Calculated properties

SrSnSeTe [No. 25] was studied in GGA-PBEsol, where its bulk modulus equals 35 GPa.